Calculations on a neutral C vacancy in Mn23C6 (Fm-3m) (C-rich) with r2SCAN yield a formation energy before relaxation of 1.26 eV and a change in total magnetic moment of 2.4 μB.
With r2SCAN with HSE06 band edges, we obtain for interstitial F in KLiYF5 (P21/c) an emission FWHM at 300 K for electron capture in charge state 0 of 1.00 eV.